Compound	Space group	Method	Volume [Å³ per atom]
monoclinic RhCu<sub>3</sub>Tl<sub>2</sub>F<sub>12</sub>	C2/m	r²SCAN	15.2
hexagonal Al<sub>3</sub>PtZr<sub>3</sub>Ge<sub>2</sub>	P-62m	r²SCAN	17.6